the gas-phase dissociative ionization e⁻ + Li(MeCp) → Li + MeCp⁺ + 2 e⁻ was studied in PBE0-D3(BJ)//ωB97X-D3(BJ) (remark: not checked against measurements; a ground state's spin is unsure), where its 0 K thermochemical limit for the reaction equals 11.25 eV.
Within r²SCAN, a freestanding 1.9 nm thick membrane with (110) surface orientation, made of cubic ruthenium aluminide in Pm-3m, #221 (9-atomic-layer slab, ordered O adsorption on the top side at a coverage of 7.9 × 10¹⁴ atoms/cm²) (remark: magnetic here, unlike the bulk, perhaps spuriously) is found to have a relaxed interlayer distance between layers 1 and 2 from the top of 2.172 Å, a relaxed interlayer distance between layers 2 and 3 from the top of 2.110 Å and a relaxed interlayer distance between layers 3 and 4 from the top of 2.118 Å.
Within HISS + transition-state theory with a kT/h prefactor, an unsaturated Si bond (backing atoms Ge, Ge, Si) in the vicinity of the boundary between HfO2/SiO2 and Si0.75Ge0.25(001) constrained to the Si in-plane lattice parameter (0.6 Å into the Si0.75Ge0.25 from interface 4, the lower (001) face of Si0.75Ge0.25 against SiO2, total charge 0, reaction: Si• + HCl → Si-Cl + H) (remark: one path at one site in one model; a route with other bond changes is lower; the released atom ends up bonded, not free; not checked against measurements) is found to have a log10(k_f/s⁻¹) with zero-point energy correction at 125 °C of 5.5, a log10(k_f/s⁻¹) with zero-point energy correction at 400 °C of 8.8, a decadic logarithm of the ZPVE-corrected rate constant of the reverse reaction in s⁻¹ at 125 °C of 1.2 and a decadic logarithm of the ZPVE-corrected rate constant of the reverse reaction in s⁻¹ at 400 °C of 6.2.
Within PBEsol + dilute-defect thermodynamics, tetragonal copper dialuminide in I4/mcm, #140 (0.2 atomic percent excess aluminum) (remark: the same calculation in r2SCAN missed its lab check on diffusion in compounds) is found to have a Q_eff (Al vacancy, ∥ c, 300 °C), formation plus migration of 2.13 eV, a Q_eff (Cu vacancy, ∥ c, 300 °C), formation plus migration of 1.20 eV, an apparent c-axis diffusion activation energy at 300 °C, Al antisite–vacancy complex mechanism, formation plus migration of 1.21 eV, an effective diffusion activation energy parallel to c at 300 °C, divacancy mechanism, including formation and migration terms of 2.41 eV, an E_a,eff for Al_i-mediated diffusion along [001] at 300 °C (formation + migration) of 2.40 eV and an E_a,eff for Cu_i-mediated diffusion along [001] at 300 °C (formation + migration) of 2.31 eV.
Within optB88-vdW//rev-vdW-DF2, SiCH3/NiSi(111) with mixed Ni/Si termination (remark: the same calculation in rev-vdW-DF2 missed its lab check) is found to have a formation energy referenced to gas-phase CH4, SiH4 and H2 of -0.74 eV.
MoOCl4* → MoOCl3* + Cl* on O-precovered, Si-terminated tetragonal MoSi2(112) (12.1 O/nm²) (cell cross-section 1.24 nm^2) was studied in harmonic transition-state theory on r²SCAN+rVV10//rev-vdW-DF2 (remark: the same calculation in rev-vdW-DF2 missed its lab check on clean surfaces' barriers; the surface itself rearranges; an adsorbed state may be short-lived; it may split as it lands; the layer has a lower arrangement that the search missed; may include a further rebuilding of the surface), where its lg(k_fwd/s⁻¹) at 200 °C equals 6.7, its lg(k_fwd/s⁻¹) at 300 °C equals 8.1 and its lg(k_fwd/s⁻¹) at 400 °C equals 9.1.
Within r²SCAN, hexagonal ZnO (P63mc) with Al substituting for 6.25% of the Zn atoms (2.6×10²¹ cm⁻³) (regularly spaced neutral dopants, constrained to the pristine r2SCAN cell, no SO coupling) (remark: the same calculation in HSE06 missed its lab check) is found to have a ΔE_BM (pristine host, rigid-band model, equal electron density) of 1.998 eV, an optical effective mass m*_opt from rigidly filling the undoped host's conduction band with as many electrons of 0.584 m_0 and an unscreened plasma frequency ħω_p (rigid-band model of the undoped host, same electron density) of 2.50 eV.
tetragonal hafnium diantimonide in P4/nmm, #129 was studied in r²SCAN, where its a equals 4.121 Å and its lattice parameter c equals 8.556 Å.
The reaction Hf(NMe2)4 → C8H23HfN4* + H* (by C-H scission; Hf(NMe2)4 = tetrakis(dimethylamido)hafnium) at a full inhibitor layer of 3-hexyne (bound by hexyne → C6H9* + ½ H2; 3.0 per nm²) on clean Pt(111) surface (simulation cell cross-section 1.67 nm²) was studied in optB88-vdW//r²SCAN+rVV10 (remark: not checked against measurements), where its transition-state energy relative to the separated reactants equals 0.53 eV, its activation barrier relative to the adsorbed state equals 1.49 eV and its E_TS(inhibited) − E_TS(uninhibited), each at its best site equals 3.44 eV.
the elementary step SiC* -> C* + Si* on the Rh(111) surface was studied in RPBE//rev-vdW-DF2, where its barrier height from the adsorbed reactant to the transition state equals 0.22 eV.
An O atom (bonded to 2 In and 2 Zn; 3.43 Å from the defect) at an O vacancy (charge 0; the missing O was bonded to 2 Ga and 1 Zn; nearest metals Zn at 1.5 Å, Ga at 1.6 Å, Ga at 2.3 Å, Ga at 2.5 Å and Ga at 3.4 Å) in amorphous In-Ga-Zn oxide (In:Ga:Zn = 2:1:1) was studied in LAK on r²SCAN geometries (remark: such values missed their lab check; a learned potential made the glass), where its C_Q(¹⁷O) equals 1.13 MHz.
Ga replacing Zr in rhombohedral ordered PbZr0.5Ti0.5O3 in R3m, #160 (each chemical potential set to the energy per atom of the pure element) was studied in HSE06 (remark: a hybrid suits this metal reservoir poorly; not checked against measurements), where its ΔH_f (E_F = E_VBM + E_g/2) equals 5.31 eV, its stable charge state q at midgap E_F equals -1 e, its defect formation energy of the +1 charge state for E_F at the valence band edge equals 6.68 eV and its defect formation energy of the -1 charge state for E_F at the valence band edge equals 7.28 eV.
Within r²SCAN+rVV10, wurtzite-structure Al0.75Sc0.25N with 8.33% of its cation sites occupied by Y ((0001)-oriented film at 0% epitaxial strain, biaxial, one Al32Sc12Y4N48 special quasirandom structure, uniform switching through the hexagonal layered (h-BN-type) phase) (remark: not checked against measurements) is found to have a ferroelectric switching energy barrier of 275.1 meV per formula unit and an energy of the polarization-reversed state with respect to the starting state, for a fixed dopant arrangement of 14.6 meV per formula unit.
An O atom (bonded to 4 Zn; 3.04 Å from the defect) at an O vacancy (charge 0; the missing O was bonded to 1 In, 2 Ga and 1 Zn; nearest metals Ga at 1.6 Å, Ga at 1.7 Å, Zn at 1.8 Å, In at 2.8 Å and Ga at 3.2 Å) in amorphous phase of In-Ga-Zn-O with 1:3:6 cation stoichiometry was studied in HSE06 on r²SCAN geometries (remark: such values missed their lab check; a learned potential made the glass), where its C_Q(¹⁷O) equals -1.29 MHz.
the gas-phase dissociative ionization e⁻ + PCl2(NEt2) → PCl2⁺ + NEt2 + 2 e⁻ was studied in B2GP-PLYP-D3(BJ)//ωB97X-D3(BJ) (remark: not checked against measurements), where its 0 K thermochemical limit for the reaction equals 11.69 eV.
the reaction Al(Me-amd)(CH3)2* → Al(CH3)2* + Me-amd* on Cu(111) (Me-amd: N,N'-dimethylacetamidinate) was studied in harmonic transition-state theory on RPBE//rev-vdW-DF2, where its log10 of the reverse rate coefficient in s⁻¹ per surface site at 300 °C, for unit coverages of the reacting species equals 9.9 and its log10 of the reactive uptake coefficient per gas-surface collision at T = 300 °C equals -18.7.